DFT results

Calculations on an O vacancy defect in ilmenite LiNbO3 with r2SCAN with HSE06 band edges (remark: further charges may be stable) yield a luminescence band width at 300 K for capture of a hole by the defect with charge +1 of 0.74 eV.
Calculations on an O vacancy defect in orthorhombic LaYO3 (8d site (0.19, 0.57, 0.69)) with r2SCAN with HSE06 band edges (remark: further charges may be stable) yield a luminescence band width at 300 K for capture of a hole by the defect with charge +1 of 0.56 eV.
With r2SCAN with HSE06 band edges, we obtain for C vacancy in 15R-SiC (R3m) (site 3a at 0 0 0.32) a luminescence band width at 300 K for capture of a hole by the defect with charge +1 of 0.49 eV.
Calculations on a Ca vacancy defect in Ca8AsP3I4 (R-3m, #166) (Wyck. 6c, x/a = 0, y/b = 0, z/c = 0.27) with r2SCAN+rVV10 with HSE06 band edges yield a photoluminescence linewidth at 300 K for recombination of a conduction-band electron with the defect in charge state -1 of 0.33 eV.